{"formula": "Na3SeF", "sg": "Pm-3m", "case": "(110) surface", "xc": "r²SCAN", "surface energy [J/m²]": 0.43}
{"formula": "Ta35WN18", "sg": "P1", "case": "(011) surface", "xc": "r²SCAN", "surface energy [J/m²]": 2.65}
{"formula": "ordered In0.5Al0.5N (100) surface", "sg": "Pna2_1, orthorhombic", "xc": "r²SCAN", "surface energy [J/m²]": 1.85}
{"formula": "stannite-type Ag2ZnSnS4 (112) surface", "xc": "r²SCAN", "surface energy [J/m²]": 0.49}
{"formula": "Pt4CuAl (111) surface", "sg": "Cmmm, orthorhombic", "xc": "GGA-PBEsol", "surface energy [J/m²]": 2.10}
{"formula": "Ga2SeS", "sg": "Pmn21", "case": "(011) surface", "xc": "r²SCAN+rVV10", "surface energy [J/m²]": 0.49}
{"formula": "ω-WB2 (20-23) surface", "xc": "r²SCAN", "surface energy [J/m²]": 2.60}
{"formula": "CeTh3C4 (111) surface", "sg": "P4/mmm, tetragonal", "xc": "r²SCAN+rVV10", "surface energy [J/m²]": 1.22}
{"formula": "Cs3C8 (0001) surface", "sg": "P-6m2, hexagonal", "xc": "r²SCAN+rVV10", "surface energy [J/m²]": 0.12}
{"formula": "TlSbO4 (010) surface", "sg": "P2_1/c, monoclinic", "xc": "r²SCAN", "surface energy [J/m²]": 1.07}
{"formula": "CsNO3 (12-32) surface", "sg": "R3m, rhombohedral", "xc": "r²SCAN+rVV10", "surface energy [J/m²]": 0.28}
{"formula": "trippkeite (CuAs2O4)", "case": "(310) facet", "xc": "r²SCAN+U", "surface energy [J/m²]": 0.21}
{"formula": "BaCd2BeO4", "sg": "I-42m", "case": "(110) surface", "xc": "r²SCAN", "surface energy [J/m²]": 0.77}
{"formula": "Zn2SI2 (10-13) surface", "sg": "P3m1, trigonal", "xc": "r²SCAN+rVV10", "surface energy [J/m²]": 0.24}
{"formula": "HfAl8C7 (0001) surface", "sg": "R3m, rhombohedral", "xc": "r²SCAN", "surface energy [J/m²]": 1.27}
{"formula": "TiMo7N12 (112) surface", "sg": "Cm, monoclinic", "xc": "GGA-PBEsol", "surface energy [J/m²]": 1.86}
{"formula": "CsAlSi (001) surface", "sg": "P4/nmm, tetragonal", "xc": "r²SCAN", "surface energy [J/m²]": 0.04}
{"formula": "Al5Si18C20PN4 (001) surface", "sg": "Pm, monoclinic", "xc": "r²SCAN", "remark": "may be polar", "surface energy [J/m²]": 3.41}
{"formula": "Hf3CoIrCuInSb2 (11-2) surface", "sg": "Pm, monoclinic", "xc": "r²SCAN", "surface energy [J/m²]": 0.98}
{"formula": "NiPd4 (130) surface", "sg": "I4/m, tetragonal", "xc": "r²SCAN", "surface energy [J/m²]": 1.80}
{"formula": "Sc2ZrTaOs4 (111) surface", "sg": "P4/mmm, tetragonal", "xc": "r²SCAN", "surface energy [J/m²]": 2.98}
{"formula": "Li12Pt9Al26Si (01-12) surface", "sg": "P-3m1, trigonal", "xc": "r²SCAN+rVV10", "surface energy [J/m²]": 1.12}
{"formula": "Mn4SiB4 (071) surface", "sg": "Immm, orthorhombic", "xc": "r²SCAN", "surface energy [J/m²]": 2.08}
{"formula": "TiCoP (112) surface", "sg": "Pnma, orthorhombic", "case": "no spin", "xc": "r²SCAN", "surface energy [J/m²]": 2.32}